Computed values

[PBEsol ΔSCF on r2SCAN+rVV10 geometries] α-cristobalite SiO2(101) with 4.9 single silanols per nm², O atom (in C8H13HfO; bonded to C and Hf; accepting an H bond from O) of the adsorbed product of the step O-H* + Hf(MeCp)2Me(OMe) → O-Hf(MeCp)Me(OMe)* + MeCpH, coverage 0.61 per nm² (remark: its lab check passed, but had no case like this; the product may have lower forms): binding energy Eb of the oxygen 1s level with respect to the vacuum level of the surface without adsorbates (calibrated to one measured line) = 537.35 eV, O 1s chemical shift referenced to the substrate's own O 1s line = -0.59 eV
[PBEsol ΔSCF on r2SCAN+rVV10 geometries] 0.25 ML O(hcp)/Ru(0001)-(2×2), surface O atom (bonded to 3 Ru, and to Hf of the adsorbate; 0.1 Å above the adsorbate-free surface's top heavy atom) beside intact adsorbed Hf(NMe2)4, coverage = 0.99/nm2 (remark: its lab check passed, but had no case like this): O 1s core-level binding energy (CLBE, Fermi-level reference, aligned to one measured peak) = 530.77 eV